Computed values

Within HSE06 ΔSCF on r²SCAN+rVV10 geometries, a surface Al atom (bonded to 3 O and 2 Cl; 1.9 Å below the adsorbate-free surface's top heavy atom) beside the adsorbed product of the step O-H* + Zr(NMe2)4 → O-Zr(NMe2)3* + HNMe2 on chlorine-passivated α-Al₂O₃(0001), 5.1 terminal Cl + 5.1 bridging OH per nm² (coverage 0.73 per nm²) (remark: its lab check passed, but had no case like this; the product may have lower forms) is found to have a XPS chemical shift of Al 2p3/2 from the substrate component of 0.09 eV.
An Al atom (bonded to 3 C, and to N of the surface) of intact adsorbed AlMe3 on (101̄0)-oriented β-Si₃N₄ with surface concentrations of 4.5 × 10¹⁴ NH₂/cm² and 4.5 × 10¹⁴ NH/cm² (coverage 0.76 per nm²) was studied in HSE06 ΔSCF on r²SCAN+rVV10 geometries (remark: not checked against measurements), where its Al 2p3/2 BE shift from Al bound to 3 C in gas-phase TMA equals -2.85 eV.